Computed values

When rhombohedral Sr2Au6AlSi (space group R-3m) is calculated with r2SCAN, the nearest-neighbour Au–Si distance is 2.43 angstrom, the nearest-neighbour Au–Al distance is 2.53 angstrom and the nearest-neighbour Sr–Au distance is 3.46 angstrom.
We ran r2SCAN on monoclinic Sr3Au2P4 (space group C2/m) and found that its nearest-neighbour spacing d(P–P) is 2.32 angstrom, its nearest-neighbour Au–P distance is 2.45 angstrom and its nearest-neighbour Sr–P distance is 3.03 angstrom.